Simulation summary

## CuAu-I-type GaSb₀.₅As₀.₅, Ga self-interstitial
a hydrogen-like model (on r2SCAN+rVV10's band mass) results
remark: a hydrogen-like estimate
DD-RSH-CAM donor transition level below the conduction band minimum: 0.00 eV
deepest defect level from the nearest band edge (DD-RSH-CAM): 0.00 eV

## La3IrCl3 (I4132)
r2SCAN+rVV10 results
formation enthalpy: -1.97 eV per atom